DFT results

| compound | space group | case | measured | functional | remark | result |
|---|---|---|---|---|---|---|
| CdZnS2 | No. 156 | - | - | rSCAN | doubtful: it includes the strain energy of another functional's geometry | energy of formation -0.88 eV per atom |
| YAlO3 | R-3c | at 4 GPa | YAlO3 (orthorhombic, Pnma): density = 5.35 g/cm³ (single crystal, undoped) | r2SCAN | - | density 5.491 g/cm³; mean distance to the nearest neighbour 1.948 Å; shortest distance from Al to another atom 1.876 Å |